DFT results

Bis(ethylcyclopentadienyl)ruthenium adsorbed on a full inhibitor layer of butylamine (bound by BuNH2 → C4H11N*; 1.7 per nm²) on amorphous Si3N4, surface groups: 4.3 NH2/nm² + 4.3 NH/nm² (1.16 nm² cell) was studied in ωB97M-V//r2SCAN+rVV10 (remark: not checked against measurements; one patch of a glass that a learned potential made; the reference layer relaxed to a lower form; the slab has a lower form), where its molecular adsorption energy (negative if bound) equals -1.29 eV.
Within ωB97M-V//ωB97X-D3(BJ), ion-pair production in the gas phase (e + [AlI3]2 → AlI3⁺ + AlI3⁻ + e) (remark: not checked against measurements) is found to have a thermochemical threshold energy at 0 K of 8.81 eV.
the H-transfer step from adsorbed MoH2 to the Mo(321) surface, MoH2* → MoH* + H* was studied in optB88-vdW//rev-vdW-DF2 (remark: this method puts whole depositions too far uphill), where its reaction energy (each species adsorbed separately) equals -0.15 eV.
Within ωB97M-V/SMD//B3LYP-D4, the aqueous cleavage of the Si-O bond of Si(OH)F2-OSi(OH)3 (a cluster model of SiO2) by HF2⁻ (3 further explicit waters, etchant at 1 mol/L, associative path) (remark: this method missed its lab check) is found to have a Gibbs energy of the reactant complex relative to the separated reactants (25 °C) of -5.8 kJ/mol, a Gibbs energy of the first transition state relative to the separated reactants (Si-F forms and H transfer, 25 °C) of 4.7 kJ/mol, a Gibbs energy of the first intermediate relative to the separated reactants (adduct, 25 °C) of -21.1 kJ/mol, a Gibbs energy of the second transition state relative to the separated reactants (Si-F forms and H transfer, 25 °C) of 24.4 kJ/mol, a Gibbs energy of the second intermediate relative to the separated reactants (adduct, 25 °C) of 7.5 kJ/mol and a Gibbs energy of the third intermediate relative to the separated reactants (adduct, 25 °C) of -8.7 kJ/mol.
An O atom (bonded to 2 In and 1 Ga at 1.81 to 2.21 Å) in InGaZnO4 (amorphous, low density, 4.75 g/cm³) (defect-free, quenched sample 1) was studied in r²SCAN (remark: such values missed their lab check; a learned potential made the glass; the sign means little, as η is near 1), where its quadrupole coupling C_Q of ¹⁷O equals -5.67 MHz and its field-gradient asymmetry η equals 0.91.
the gas-phase dipolar dissociation InH2(NiPr2) + e⁻ → InH2⁻ + NiPr2⁺ (rearranged) + e⁻ was studied in r2SCAN-D4//ωB97X-D3(BJ) (remark: not checked against measurements), where its thermochemical threshold energy at 0 K equals 6.36 eV.
Within binary-encounter-Bethe (BEB) theory on Hartree-Fock orbitals with an ωB97M-V threshold, gaseous SiBr2I (name: dibromoiodosilyl radical) (remark: not checked against measurements) is found to have a total electron-impact ionization cross section at 10 eV of 0.238 Å², a total electron-impact ionization cross section at 12 eV of 1.00 Å², a total electron-impact ionization cross section at 15 eV of 3.65 Å², a total electron-impact ionization cross section at 20 eV of 7.83 Å², a total electron-impact ionization cross section at 30 eV of 12.6 Å² and a total electron-impact ionization cross section at 50 eV of 15.6 Å².
Within GGA-PBEsol, wurtzite-structure GaN with 25% of its cation sites occupied by Sc ((0001) film at -1% biaxial strain, one quasi-random Ga36Sc12N48 cell, uniform polarization reversal through the layered hexagonal structure) (remark: not checked against measurements) is found to have a switching barrier of 420.7 meV per formula unit and an energy of the reversed state relative to the start, with the dopants left in place of 1.5 meV per formula unit.